Computed values

HSE06 on r²SCAN+rVV10 geometries gives antipolar o-ZrO2 (Pbca) with 18.8% Gd cation substitution compensated by 4.69% vacancies on the O sublattice (σ = 0, single SQS configuration, Zr26Gd6O61) (remark: not checked against measurements; the polar phase is strongly distorted; a more distorted form of the stress-free polar phase is lower; the antipolar phase is strongly distorted; a more distorted form of the stress-free antipolar phase is lower) an energy relative to the polar o-phase (Pca2_1) of -11.3 meV per formula unit.
ωB97X-D3(BJ) gives the gas-phase ligand-exchange reaction WCl5 + Zn(C2H5)2 → W(C2H5)Cl4 + Zn(C2H5)Cl a reacting W-Cl bond length in reactant 1 of 2.30 Å, a MBO of the reacting W–Cl bond in reactant 1 of 1.10, a W partial charge in the first reactant (Hirshfeld scheme) of 0.51 e, a separation between the Zn and C atoms of the second reactant's reacting bond of 1.96 Å, a BO_Mayer(Zn–C) of the reacting bond in reactant 2 of 0.97 and a Hirshfeld (stockholder) charge of zinc in the second reactant of 0.48 e.
rev-vdW-DF2 gives SiCl3CH2CHCH2(ads) on NiSi2(111) with Si termination an adsorption-induced change in zero-point energy of 0.03 eV, a Bader net charge Q_ads of -1.17 e, a change in work function due to adsorption of one adsorbate per 1.15 nm² of -0.03 eV and a highest unscaled harmonic adsorbate frequency ω_max of 2961 1/cm.
HSE06 hybrid DFT predicts that wurtzite AlN with Be on 8.33% of the cation sites and Zr on 8.33% of the cation sites (stress-free, one quasi-random Al40Be4Zr4N48 cell) (remark: the same calculation in r2SCAN+rVV10 missed its lab check) has an electronic dielectric constant in the basal plane of 4.49 and a high-frequency dielectric constant parallel to the c axis of 4.73.
r²SCAN+rVV10 gives a 3-atom platinum nucleus on the clean monoclinic HfO2(-111) surface (lowest-energy structure found, unreacted with the surface) (remark: this method missed its lab check) a ΔE per atom relative to bulk metal of 1.88 eV and an energy released per atom on forming the adsorbed cluster from free gas-phase atoms (positive if exothermic) of 4.23 eV.
PBE0-D3(BJ)//ωB97X-D3(BJ) predicts that gaseous TaCl4(OiPr) (name: tetrachloro(isopropoxo)tantalum) (remark: not checked against measurements) has a vertical ionization energy of 10.27 eV, an adiabatic ionisation energy of 9.46 eV, a vertical first electron affinity of 1.72 eV, an adiabatic EA of 1.99 eV and a negative-ion vertical detachment energy of 2.32 eV.
r²SCAN+rVV10 gives a free-standing (111) slab of polar orthorhombic (Pca21) ZrO2 with 5 cation layers (polarization axis c, -3% applied biaxial strain, adsorbate-free, faces identified by their as-cleaved polarity) (remark: not checked against measurements; the film left that phase as it relaxed, and what it became depends on the search) an avg. bond length (cation layer no. 1 from the +P surface) of 2.165 Å, an avg. bond length (cation layer no. 2 from the +P surface) of 2.159 Å, an avg. bond length (cation layer no. 3 from the +P surface) of 2.156 Å, an avg. bond length (cation layer no. 4 from the +P surface) of 2.159 Å and an avg. bond length (cation layer no. 5 from the +P surface) of 2.165 Å.
optB88-vdW//rev-vdW-DF2 predicts that scission of AlClI3* into AlI3* and Cl* on γ-TiAl(110) terminated by Al (remark: the same calculation in rev-vdW-DF2 missed its lab check; a bond is so stretched that an adsorbate may be little more than its pieces; the saddle has no imaginary mode on a rigid slab; a reactant or product has no intact minimum; further bonds break past the saddle) has a forward activation barrier from the adsorbed reactant of 0.02 eV.
r²SCAN+rVV10 predicts that the reaction ZnEt2 → ZnEt* + Et* (ZnEt2 = diethylzinc) on clean (110) facet of Mo (1.12 nm² surface unit cell) (remark: this method missed its lab check on barriers; the saddle may be that of another motion) has an activation energy from the adsorbed state of 0.03 eV and a transition-state energy referenced to the reactants at infinite separation of -2.01 eV.
PBE0-D3(BJ)//ωB97X-D3(BJ) predicts that the gas-phase dissociative electron attachment e⁻ + TaF(NH2) → TaF⁻ + NH2 (remark: not checked against measurements; a ground state's spin is unsure) has a thermochemical reaction threshold ΔE(0 K) of 3.85 eV.
r²SCAN+rVV10 gives the reaction Si-CH3 + H2 → Si-H + CH4 of one molecule with one Si-CH3 bond in porous organosilica glass (SiCOH) with Me/Si = 2/3 (simulation cell: Si27C18O45H54) (for one 1.83 Å Si–C bond selected for low product energy, attacked Si coordinated by 3 O and 1 C, leaving C by 3 H and 1 Si, at 110°, 110° and 111° to the breaking bond) (remark: not checked against measurements; the glass is a bond-switching model) a pre-reactive complex energy relative to the separated reactants (free molecule and empty glass) of 0.28 eV.
r²SCAN with half a core hole gives an O atom (of a hydroxyl; neighbours In at 2.23 Å (which has 6 O), In at 2.32 Å (6 O), In at 2.33 Å (6 O); H at 0.970 Å; 0.97 Å from the defect) at interstitial H (charge +1; as a hydroxyl; nearest metals In at 2.5 Å, In at 2.6 Å, In at 2.7 Å, In at 2.8 Å and In at 3.0 Å) in amorphous In2O3 (broadened by 1 eV, energy scale aligned to the experimental peak of ZnO) (remark: not checked against measurements; a learned potential made the glass) a peak absorption cross section at the oxygen K edge (1st peak out of 3) of 1.15 Mb, an absolute height of the 2nd of 3 peaks in the oxygen K-edge absorption spectrum of 1.28 Mb and a maximum cross-section of the 3rd of 3 peaks in the O K-edge absorption spectrum of 0.48 Mb.